Simulation summary

Q: What does r2SCAN give for InGaZnO4 (R3m) doped with silicon to 7.7×10²⁰ atoms/cm³ (6.25% of the indium sites) (crystal with Ga and Zn in separate layers, periodic array of neutral dopants, at the undoped r2SCAN lattice) (remark: not checked against measurements)?
A: The average relative lattice constant change expected on relaxing the supercell is -0.259 %, the c-axis strain εc for an unconstrained cell is 0.044 %, the lattice strain perpendicular to the c axis upon cell relaxation is -0.410 %, the fractional lattice constant change divided by dopant number density is -3.37 Å³ and the theoretical shift in band-gap energy when only the dopants' lattice strain is included is 0.022 eV.

Q: What does r2SCAN+rVV10 give for HfI4 adsorbed on a full inhibitor layer of (dimethylamino)trimethylsilane (bound by SiMe3(NMe2) → SiC5H14N* + ½ H2; 1.9 per nm²), less one molecule per cell, on clean (0001) facet of Ru (1.57 nm² cell) (remark: not checked against measurements)?
A: The energy change on adsorption of the intact molecule (negative if bound) is -4.97 eV.

Task: estimate the ωB97M-V//ωB97X-D3(BJ) result for the gas-phase dissociative electron attachment e⁻ + MeN=CH2 → CH3NCH⁻ + H (parent molecule: N-methylmethanimine) (remark: not checked against measurements).
Answer: thermodynamic threshold energy at 0 K 3.53 eV

Task: estimate the HSE06 result for the point defect Pd_{Y} in C-type yttrium sesquioxide (on the 8a site with 6 O neighbours at a mean 2.28 Å) (remark: a further charge may be stable).
Answer: lowest value of q among the stable charge states -3 e

Task: estimate the r2SCAN-D4//ωB97X-D3(BJ) result for the gas-phase dissociative ionization e⁻ + ZrEt → Zr⁺ + C2H5 + 2 e⁻ (remark: not checked against measurements; a ground state's spin is unsure; an atom's spin-orbit lowering may be too small).
Answer: thermodynamic threshold energy at 0 K 8.74 eV

Q: What does rev-vdW-DF2 give for an ordered monolayer of the alkyne C6H10 (R-C≡CH → RCC* + ½ H2, R = butyl) on clean W(110) single-crystal surface (3.54 molecules per nm², 1 per cell) (remark: not checked against measurements)?
A: The energy of reaction per attached molecule starting from the unfunctionalised substrate and the gas (negative if downhill) is -4.10 eV, the area-normalized reaction energy with respect to the uncoated substrate and the vapor (negative values favorable) is -14.5 eV/nm² and the φ (uncoated substrate) is 5.06 eV.

Task: estimate the PBE0-D3(BJ) result for gaseous Ta(SiCl3)Cl4.
Answer: magnitude of the dipole moment 2.07 D, E_HOMO -8.00 eV, theoretical E_gap (HOMO-LUMO) 4.47 eV, E_ZPE 30.3 kJ/mol, standard molar entropy at 298 K 517 J/(mol K) and harmonic wavenumber of the most intense infrared absorption 577 cm^-1

Task: estimate the ωB97X-D3(BJ) result for gaseous NiCl2(NHMe2) (name: dichloro(dimethylamine)nickel).
Answer: stockholder (Hirshfeld) charge on Ni 0.33 e, q_Hirshfeld per Cl atom -0.31 e, Hirshfeld charge on the dimethylamine ligand 0.30 e, integrated spin density on the Ni atom (Hirshfeld partitioning) 1.67, Hirshfeld spin population on each Cl atom 0.11 and Hirshfeld spin population on the dimethylamine ligand 0.1

Task: estimate the ωB97M-V//ωB97X-D3(BJ) result for the gas-phase ion-pair formation e⁻ + SiH2(py) → SiH(py)⁺ + H⁻ + e⁻ (py: pyridine) (remark: not checked against measurements).
Answer: thermodynamic threshold energy at 0 K 8.10 eV

Q: What does transition-state theory on rev-vdW-DF2//r2SCAN+rVV10 give for (dimethylamino)trimethylsilane adsorbed on TiN (100), bare (1.16 nm² cell, gas at 10 Pa) (remark: not checked against measurements)?
A: The base-10 logarithm of the equilibrium fractional coverage of the intact adsorbate at 250 °C, without reactions is -6.6.

Q: What does RPBE-D3//r2SCAN+rVV10 give for TiCl4 adsorbed on bare monoclinic ZrO2(001) (coverage 0.93 per nm², reacted: split into TiCl3 (on O and Zr) and Cl (on Zr), 1 Ti-Cl bond opened) (remark: not checked against measurements; the surface is metastable, as it has a lower form; other products may be lower)?
A: The reactive adsorption energy relative to the gas-phase molecule (negative = exothermic) is -2.86 eV.

Q: What does r2SCAN+rVV10 give for NH3 on unpassivated amorphous InGaZnO4 (coverage 0.86 per nm², intact) (remark: one small patch, and a learned potential made the glass)?
A: The net atoms-in-molecules (Bader) charge on the adsorbate is 0.13 e and the vacuum level shift ΔE_vac due to adsorption is -0.86 eV.

Task: estimate the HSE06 on r2SCAN geometries result for a Zn atom (bonded to 3 O; to 4 O without the defect; 1.52 Å from the defect) at an O vacancy (charge 0; the missing O was bonded to 1 Ga and 3 Zn; nearest metals Zn at 1.5 Å, Ga at 1.6 Å, Zn at 2.2 Å, Zn at 2.6 Å and Zn at 2.8 Å) in amorphous indium gallium zinc oxide with an atomic ratio of In:Ga:Zn = 1:1:4 (remark: such values missed their lab check; a learned potential made the glass; includes a lasting rearrangement of the glass).
Answer: ⁶⁷Zn NMR quadrupolar coupling parameter C_Q 25.5 MHz

Q: What does TASK on r2SCAN geometries give for Si-doped ZnO (P63mc, 6.25% of Zn sites substituted, 2.6×10²¹ cm⁻³) (periodic array of neutral dopants, at the undoped r2SCAN lattice, no spin-orbit coupling) (remark: not checked against measurements)?
A: The Fermi-surface band velocity as a fraction of the undoped band's, corrected for folding by the dopant superlattice is 0.96, the Bloch character of the unfolded band at the Fermi energy is 71 %, the Si-derived fraction of the band at the Fermi level EF is 2.0 % and the projected weight of the undoped band on the atom to be replaced, at the Fermi surface is 2.6 %.

Task: estimate the CCSD(T)//ωB97X-D3(BJ) result for the gas-phase dissociative electron attachment e⁻ + GaH2(NEt2) → GaH2⁻ + NEt2 (remark: not checked against measurements).
Answer: thermodynamic threshold energy at 0 K 2.34 eV

Q: What does B2GP-PLYP-D3(BJ)//ωB97X-D3(BJ) give for the I-loss channel forming RuO2I⁻ in DEA to gaseous RuO2I2 (remark: not checked against measurements)?
A: The thermodynamic threshold energy at 0 K is -1.30 eV.

Task: estimate the scalar-relativistic r2SCAN result for a single gas-phase pair of neutral As and Hg atoms (lowest electronic state found, spin-unrestricted).
Answer: ⟨S**2⟩ at r = 1.4 Å 0.76, ⟨S**2⟩ at r = 1.5 Å 0.76, ⟨S**2⟩ at r = 1.6 Å 0.76, ⟨S**2⟩ at r = 1.8 Å 0.76, ⟨S**2⟩ at r = 2 Å 0.76 and ⟨S**2⟩ at r = 2.2 Å 3.76

Task: estimate the PBEsol on rescaled r2SCAN geometries (VASP) result for Ge-site Hf substitution at the I3 (T2) fault lying in the (0001) plane of germanium (Ge) (P63/mmc, No. 194) (charge 0) (remark: not checked against measurements).
Answer: ΔE_seg (site adjacent to the fault plane, nearest position, negative = segregation favored) 0.107 eV and E_seg at the most stable site near the fault, negative for binding 0.088 eV

Task: estimate the r2SCAN+rVV10//rev-vdW-DF2 result for the reaction NH3* + O* → NH2* + OH* on Al-terminated γ-TiAl(110) (remark: the same calculation in rev-vdW-DF2 missed its lab check; the surface itself rearranges; a lower minimum lies just before the saddle; the slab's lower magnetic state isn't used).
Answer: ΔE‡ from the separately adsorbed reactants 1.31 eV

Q: What does r2SCAN+rVV10 give for a shorted metal-ferroelectric-metal structure of Pca2_1 HfO2(001) with Au(111) as top and bottom electrodes (8 cation planes thick, fcc Au strained to fit the film, abrupt single-domain model, polarization counted from cubic fluorite, planes counted from the interface that the polarization points away from) (remark: not checked against measurements; an electrode reconstructed)?
A: The mean cation Bader charge q_Bader in cation plane 1 is 2.60 e, the mean cation Bader charge q_Bader in cation plane 2 is 2.66 e, the mean cation Bader charge q_Bader in cation plane 3 is 2.67 e, the mean cation Bader charge q_Bader in cation plane 4 is 2.67 e, the mean cation Bader charge q_Bader in cation plane 5 is 2.67 e and the mean cation Bader charge q_Bader in cation plane 6 is 2.67 e.

Q: What does LDA give for a rutile-type TiO2–SiO2 superlattice with (110) interfaces (2 and 2 cation planes in turn, stress-free, space group Pma2, the ideal rutile cell's axes a ≤ b) (remark: not checked against measurements; functionals disagree on whether it's polar; its symmetry isn't settled; undoped rutile TiO2 comes out much too soft)?
A: The mean Ti polar displacement ⟨ua⟩ is 0.000 angstrom, the mean Ti polar displacement along the b axis is 0.000 angstrom and the average Ti polar off-centering along c is 0.007 angstrom.

Task: estimate the r2SCAN result for a Ga atom (bonded to 4 O; to 5 O without the defect; 2.28 Å from the defect) at an O vacancy holding one H (charge +1; as H on metal; the missing O was bonded to 3 Ga; nearest metals Ga at 1.8 Å, Ga at 2.0 Å, Ga at 2.3 Å, Ga at 3.1 Å and Ga at 3.2 Å) in non-crystalline Ga2O3 (remark: such values missed their lab check; a learned potential made the glass).
Answer: ⁷¹Ga quadrupolar coupling constant C_Q 28.5 MHz and electric field gradient asymmetry parameter 0.38

Task: estimate the rev-vdW-DF2 result for CH3CH2CHC(a) → CH2CH2CHC(a) + H(a) on the Ir(211) facet (remark: not checked against measurements).
Answer: reaction energy E_rxn, non-interacting separate adsorbates -0.40 eV

Task: estimate the r2SCAN+rVV10 result for the reaction Si-C + H2 → Si-H + H-C of one molecule with one Si-C bond in Si40C44H60 model of a-SiC:H at 42 at% H (at one 1.89 Å bond picked as typical, with the attacked Si bonded to 4 C, and the leaving C to 2 H and 2 Si at angles of 105°, 107° and 115° to the bond, with the molecule beside it, before it reacts) (remark: the glass is a bond-switching model).
Answer: QTAIM charge of the attacked Si center 2.75 e, q_Bader(leaving C) -1.41 e, Bader charge on the attacking H atom of the molecule -0.02 e and net Bader charge on the transferring H 0.00 e